First-principles data

1. amorphous-phase InGaZnO4, O atom (neighbours Ga at 1.85 Å (which has 4 O), Zn at 2.10 Å (4 O), Zn at 2.14 Å (5 O), In at 2.22 Å (4 O); 2.32 Å from the defect) at an O vacancy (charge 0; the missing O was bonded to 2 In, 1 Ga and 1 Zn; nearest metals In at 2.0 Å, In at 2.1 Å, Ga at 2.4 Å, Zn at 2.4 Å and In at 3.2 Å): r2SCAN with half a core hole (remark: such values missed their lab check; a learned potential made the glass) shift in the O K-edge absorption threshold with respect to the same atom without the defect -0.19 eV, change in oxygen K-edge X-ray absorption centroid energy from that of the same atom without the defect -0.58 eV
2. amorphous In-Zn oxide (In:Zn = 1:3), O atom (neighbours In at 2.08 Å (which has 5 O), Zn at 2.12 Å (5 O), Zn at 2.15 Å (4 O), In at 2.21 Å (5 O); 2.87 Å from the defect) at an O vacancy (charge +2; the missing O was bonded to 2 In and 2 Zn; nearest metals In at 1.6 Å, Zn at 2.8 Å, In at 2.8 Å, Zn at 3.2 Å and Zn at 3.2 Å): LAK with a full core hole on r2SCAN geometries (remark: such values missed their lab check; a learned potential made the glass; includes a lasting rearrangement of the glass) shift in the O K-edge absorption threshold with respect to the same atom without the defect -0.62 eV, change in oxygen K-edge X-ray absorption centroid energy from that of the same atom without the defect -0.08 eV
3. a-InGaZnO (In:Ga:Zn = 5:1:6), O atom (neighbours Zn at 1.95 Å (which has 4 O), Zn at 1.98 Å (4 O), Zn at 1.99 Å (3 O), Zn at 2.00 Å (4 O); 2.34 Å from the defect) at an O vacancy (charge 0; the missing O was bonded to 1 In and 3 Zn; nearest metals In at 1.5 Å, Zn at 1.8 Å, Zn at 1.9 Å, Zn at 2.6 Å and Zn at 3.0 Å): r2SCAN with half a core hole (remark: such values missed their lab check; a learned potential made the glass) shift in the O K-edge absorption threshold with respect to the same atom without the defect -0.15 eV, change in oxygen K-edge X-ray absorption centroid energy from that of the same atom without the defect -0.41 eV
4. amorphous-phase Ga2O3, O atom (neighbours Ga at 1.92 Å (which has 5 O), Ga at 1.96 Å (3 O), Ga at 2.03 Å (5 O), Ga at 2.10 Å (5 O); 3.53 Å from the defect) at an O vacancy (charge 0; the missing O was bonded to 3 Ga; nearest metals Ga at 1.2 Å, Ga at 1.9 Å, Ga at 2.5 Å, Ga at 3.3 Å and Ga at 3.4 Å): r2SCAN with half a core hole (remark: such values missed their lab check; a learned potential made the glass; includes a lasting rearrangement of the glass) shift in the O K-edge absorption threshold with respect to the same atom without the defect 0.41 eV, change in oxygen K-edge X-ray absorption centroid energy from that of the same atom without the defect 0.16 eV
5. a-InGaZnO (In:Ga:Zn = 2:1:2), O atom (of a hydroxyl; neighbours Zn at 2.03 Å (which has 5 O), Zn at 2.10 Å (4 O), In at 2.23 Å (5 O); H at 0.976 Å; 0.98 Å from the defect) at interstitial H (charge +1; as a hydroxyl; nearest metals Zn at 2.5 Å, Zn at 2.6 Å, In at 2.8 Å, Zn at 2.9 Å and Zn at 3.0 Å): LAK with a full core hole on r2SCAN geometries (remark: such values missed their lab check; a learned potential made the glass) shift in the O K-edge absorption threshold with respect to the same atom without the defect 2.41 eV, change in oxygen K-edge X-ray absorption centroid energy from that of the same atom without the defect 0.79 eV
6. amorphous In-Ga-Zn oxide (In:Ga:Zn = 4:1:1), O atom (neighbours In at 2.06 Å (which has 4 O), Ga at 2.14 Å (5 O), In at 2.19 Å (5 O), Zn at 2.28 Å (5 O); 2.59 Å from the defect) at an O vacancy (charge +2; the missing O was bonded to 3 In and 1 Ga; nearest metals In at 2.2 Å, In at 2.4 Å, Ga at 2.6 Å, In at 2.8 Å and In at 3.8 Å): LAK with a full core hole on r2SCAN geometries (remark: such values missed their lab check; a learned potential made the glass) shift in the O K-edge absorption threshold with respect to the same atom without the defect -1.53 eV, change in oxygen K-edge X-ray absorption centroid energy from that of the same atom without the defect -0.35 eV
7. a-InGaZnO (In:Ga:Zn = 4:2:3), O atom (neighbours Zn at 1.89 Å (which has 4 O), Zn at 1.96 Å (4 O), In at 2.05 Å (4 O), In at 2.62 Å (6 O); 1.84 Å from the defect) at an O vacancy (charge +2; the missing O was bonded to 2 In, 1 Ga and 1 Zn; nearest metals Zn at 2.0 Å, In at 2.2 Å, Ga at 2.3 Å, In at 2.6 Å and Zn at 3.1 Å): r2SCAN with a full core hole (remark: such values missed their lab check; a learned potential made the glass) shift in the O K-edge absorption threshold with respect to the same atom without the defect -0.43 eV, change in oxygen K-edge X-ray absorption centroid energy from that of the same atom without the defect -0.50 eV
8. a-InGaZnO (In:Ga:Zn = 3:1:1), O atom (of a hydroxyl; neighbours Zn at 2.11 Å (which has 4 O), In at 2.26 Å (6 O), In at 2.28 Å (5 O); H at 0.977 Å; 0.98 Å from the defect) at interstitial H (charge +1; as a hydroxyl; nearest metals In at 2.6 Å, In at 2.7 Å, Zn at 2.9 Å, In at 2.9 Å and In at 3.1 Å): LAK with a full core hole on r2SCAN geometries (remark: such values missed their lab check; a learned potential made the glass) shift in the O K-edge absorption threshold with respect to the same atom without the defect 2.27 eV, change in oxygen K-edge X-ray absorption centroid energy from that of the same atom without the defect 1.02 eV
9. amorphous In-Ga-Zn oxide (In:Ga:Zn = 2:1:1), O atom (neighbours Ga at 1.89 Å (which has 4 O), In at 2.07 Å (4 O), In at 2.30 Å (6 O); 2.07 Å from the defect) at an O vacancy (charge +2; the missing O was bonded to 4 In; nearest metals In at 2.1 Å, In at 2.2 Å, In at 2.6 Å, In at 2.9 Å and In at 3.5 Å): LAK with a full core hole on r2SCAN geometries (remark: such values missed their lab check; a learned potential made the glass) shift in the O K-edge absorption threshold with respect to the same atom without the defect -0.64 eV, change in oxygen K-edge X-ray absorption centroid energy from that of the same atom without the defect -0.42 eV
10. a-InGaO (In:Ga = 1:1), O atom (neighbours Ga at 1.81 Å (which has 4 O), Ga at 1.83 Å (4 O), In at 2.19 Å (6 O); 1.63 Å from the defect) at an O vacancy (charge +2; the missing O was bonded to 1 In and 3 Ga; nearest metals In at 2.0 Å, Ga at 2.3 Å, Ga at 2.5 Å, Ga at 2.6 Å and Ga at 2.9 Å): r2SCAN with a full core hole (remark: such values missed their lab check; a learned potential made the glass) shift in the O K-edge absorption threshold with respect to the same atom without the defect 0.13 eV, change in oxygen K-edge X-ray absorption centroid energy from that of the same atom without the defect 0.61 eV
11. a-InGaZnO (In:Ga:Zn = 1:2:1), O atom (of a hydroxyl; neighbours In at 2.12 Å (which has 6 O), In at 2.31 Å (6 O); H at 0.967 Å; 0.97 Å from the defect) at interstitial H (charge +1; as a hydroxyl; nearest metals In at 2.7 Å, Ga at 2.9 Å, In at 2.9 Å, Ga at 3.2 Å and Ga at 3.3 Å): r2SCAN with a full core hole (remark: such values missed their lab check; a learned potential made the glass; includes a lasting rearrangement of the glass) shift in the O K-edge absorption threshold with respect to the same atom without the defect 1.82 eV, change in oxygen K-edge X-ray absorption centroid energy from that of the same atom without the defect 0.42 eV
12. amorphous In-Ga-Zn oxide (In:Ga:Zn = 1:3:2), O atom (of a hydroxyl; neighbours Zn at 1.97 Å (which has 4 O), In at 2.11 Å (6 O); H at 0.984 Å; 0.98 Å from the defect) at interstitial H (charge +1; as a hydroxyl; nearest metals Zn at 2.5 Å, In at 2.7 Å, Zn at 2.8 Å, Ga at 3.0 Å and Zn at 3.0 Å): LAK with a full core hole on r2SCAN geometries (remark: such values missed their lab check; a learned potential made the glass) shift in the O K-edge absorption threshold with respect to the same atom without the defect 2.36 eV, change in oxygen K-edge X-ray absorption centroid energy from that of the same atom without the defect 0.89 eV
13. a-InGaZnO (In:Ga:Zn = 3:1:2), O atom (of a hydroxyl; neighbours In at 2.13 Å (which has 5 O), In at 2.16 Å (6 O); H at 0.973 Å; 0.97 Å from the defect) at interstitial H (charge +1; as a hydroxyl; nearest metals In at 2.6 Å, In at 2.7 Å, Ga at 2.9 Å, In at 3.0 Å and Ga at 3.1 Å): LAK with a full core hole on r2SCAN geometries (remark: such values missed their lab check; a learned potential made the glass) shift in the O K-edge absorption threshold with respect to the same atom without the defect 2.04 eV, change in oxygen K-edge X-ray absorption centroid energy from that of the same atom without the defect 0.76 eV
14. amorphous In-Ga oxide (In:Ga = 3:1), O atom (of a hydroxyl; neighbours Ga at 1.91 Å (which has 5 O), Ga at 1.95 Å (5 O); H at 0.978 Å; 0.98 Å from the defect) at interstitial H (charge +1; as a hydroxyl; nearest metals Ga at 2.4 Å, In at 2.5 Å, Ga at 2.5 Å, In at 2.6 Å and In at 3.3 Å): LAK with a full core hole on r2SCAN geometries (remark: such values missed their lab check; a learned potential made the glass) shift in the O K-edge absorption threshold with respect to the same atom without the defect 2.12 eV, change in oxygen K-edge X-ray absorption centroid energy from that of the same atom without the defect 1.16 eV
15. a-InGaZnO (In:Ga:Zn = 5:1:3), O atom (of a hydroxyl; neighbours Zn at 2.03 Å (which has 4 O), In at 2.36 Å (6 O), In at 2.39 Å (6 O); H at 0.969 Å; 0.97 Å from the defect) at interstitial H (charge +1; as a hydroxyl; nearest metals Zn at 2.4 Å, In at 2.7 Å, Ga at 2.8 Å, In at 2.8 Å and Zn at 3.0 Å): r2SCAN with half a core hole (remark: such values missed their lab check; a learned potential made the glass) shift in the O K-edge absorption threshold with respect to the same atom without the defect 1.92 eV, change in oxygen K-edge X-ray absorption centroid energy from that of the same atom without the defect 0.78 eV
16. a-InGaZnO (In:Ga:Zn = 1:1:2), O atom (of a hydroxyl; neighbours Zn at 1.93 Å (which has 4 O), Zn at 2.05 Å (5 O), Zn at 2.06 Å (4 O); H at 0.984 Å; 0.98 Å from the defect) at interstitial H (charge +1; as a hydroxyl; nearest metals Zn at 2.3 Å, Zn at 2.6 Å, Zn at 2.6 Å, In at 2.7 Å and In at 2.8 Å): r2SCAN with half a core hole (remark: such values missed their lab check; a learned potential made the glass) shift in the O K-edge absorption threshold with respect to the same atom without the defect 2.08 eV, change in oxygen K-edge X-ray absorption centroid energy from that of the same atom without the defect 1.44 eV
17. a-InZnO (In:Zn = 1:1), O atom (neighbours Zn at 1.99 Å (which has 3 O), In at 2.08 Å (5 O), In at 2.11 Å (5 O), Zn at 2.42 Å (4 O); 2.39 Å from the defect) at an O vacancy (charge 0; the missing O was bonded to 1 In and 3 Zn; nearest metals Zn at 1.5 Å, Zn at 1.7 Å, Zn at 1.7 Å, Zn at 2.7 Å and In at 3.0 Å): LAK with a full core hole on r2SCAN geometries (remark: such values missed their lab check; a learned potential made the glass; it may ionize in a larger cell; includes a lasting rearrangement of the glass) shift in the O K-edge absorption threshold with respect to the same atom without the defect -0.65 eV, change in oxygen K-edge X-ray absorption centroid energy from that of the same atom without the defect -0.25 eV
18. amorphous-phase In2O3, O atom (neighbours In at 2.05 Å (which has 5 O), In at 2.09 Å (5 O), In at 2.17 Å (5 O); 2.78 Å from the defect) at an O vacancy (charge +2; the missing O was bonded to 4 In; nearest metals In at 2.1 Å, In at 2.2 Å, In at 2.9 Å, In at 3.0 Å and In at 3.9 Å): r2SCAN with half a core hole (remark: such values missed their lab check; a learned potential made the glass) shift in the O K-edge absorption threshold with respect to the same atom without the defect -0.15 eV, change in oxygen K-edge X-ray absorption centroid energy from that of the same atom without the defect -0.03 eV